hexagonal lanthanum sesquioxide, nitrogen-vacancy pair (N_O–v_La), q = +1, S = 1/2, 4-fold coordinated O site with a mean La–O distance of 2.39 Å, approximate C1 symmetry; PBEsol on HSE06 geometries; net spin on all the La atoms 0.05 electrons; net spin on all the N atoms 0.59 electrons; net spin on all the O atoms 0.36 electrons